- LaYAgAl (110) (P4mm, tetragonal), thickness t = 10.1 Å: rev-vdW-DF2 (remark: doubtful: it includes the strain energy of another functional's geometry) surface energy 1.11 J/m²
- CsNaPbF6 (P312), neutral F interstitial, 27-atom cell: HSE06 calculated widest gap near the Fermi level 4.068 eV, calculated gap between filled and empty levels 4.068 eV, net spin moment of the cell 1 μB, largest spin moment on one atom 0.507 μB
- Rb2Cd2SSe2 (C2/m, monoclinic): r²SCAN+D3(BJ)-ATM electron effective mass 0.24 electron masses
- Rb2SbF5 (rubidium pentafluoroantimonate) (Cmcm, orthorhombic), substitutional Ge on the Sb site (Ge_Sb), on 1 of 4 sublattice sites: HSE06 substitution energy 0.79 eV
- BiGaO3 (Pnma), (100) surface, 8.4 Å film: HSE06 calculated band gap 3.50 eV
- Au2Cu3, (001) surface slab, ca. 15 Å thick, outermost gold exchanged for palladium: LDA density of states within about 0.2 eV of the Fermi level 0.353 states/eV per atom
- Pb3O4 (red lead) (P42/mbc, tetragonal), substitutional P on the O site (P_O) (site 1 of 2), on 1 of 16 sublattice sites: r2SCAN net spin moment of the cell 1 μB, largest spin moment on one atom 0.487 μB
- Fe3Ga2 (R-3m, rhombohedral): vdW-DF-cx calculated band gap 0.00 eV
- 2H-tin disulfide (P-3m1, trigonal), substitutional Pt on the Sn site (Pt_Sn), on 1 of 9 sublattice sites: MACE-MPA-0+D3(BJ) (machine-learned potential) substitution energy 0.26 eV
- CsAgTeS3 (P21/c, monoclinic): MACE-MPA-0 (machine-learned potential) (remark: without LO-TO splitting) highest zone-center phonon 352 cm⁻¹
- Pt3Ag5 (P4/mmm), (110) surface, 9.9 Å film: rMS-RPBEl density of states within about 0.2 eV of the Fermi level 0.683 states/eV per atom
- Ba2Ir3AgSn4 (P-4m2, tetragonal), neutral missing Sn atom (V_Sn) (site 3 of 3), supercell of 30 atoms: r2SCAN density of states within about 0.4 eV of the Fermi level 0.565 states/eV per atom
- Hf2TiTaN (P4/mmm, tetragonal): HISS density of states within about 0.4 eV of the Fermi level 0.414 states/eV per atom
- CoNi2 (C2/c, monoclinic): GAM density of states within about 0.2 eV of the Fermi level 1.148 states/eV per atom, spin polarisation near the Fermi level -76.34 %, largest spin moment on one atom 1.905 μB
- YCuSi (11-20) (P63/mmc, hexagonal), thickness t = 8.2 Å: MACE-MPA-0 (machine-learned potential) surface energy 1.49 J/m²
- Co2Ni (110) (I4/mmm, tetragonal), thickness t = 8.6 Å: optPBE-vdW magnetic moment 1.34 μB per atom
- Pb3Sn2Se2Te3 (110) (C2/m, monoclinic), thickness t = 8.3 Å: PBEsol ionization energy 4.62 eV
- MgInBi (010) (Pnma, orthorhombic), thickness t = 10.0 Å: WC density of states within about 0.2 eV of the Fermi level 0.365 states/eV per atom
- TiMnSb (P4/nmm), (001) surface, 6.0 Å film: PBEsol surface energy 0.68 J/m²
- W3Si4 (100) (I4/mmm, tetragonal), thickness t = 6.3 Å: r²SCAN+SOC calculated band gap 0.00 eV
- Ta2RuSi2 (C2/m, monoclinic), substitutional Al on the Si site (Al_Si), on 1 of 12 sublattice sites: LDA calculated gap between filled and empty levels 0.000 eV
- Ba2Zn (101) (I4/mcm, tetragonal), thickness t = 5.5 Å: r2SCAN density of states within about 0.2 eV of the Fermi level 1.616 states/eV per atom
- delta-Pd2Al3 (11-20), thickness t = 4.2 Å: PBEsol surface energy 1.53 J/m²
- RuB (P-6m2), Co substituting for Ru, 1 in 18: r2SCAN substitution energy 1.11 eV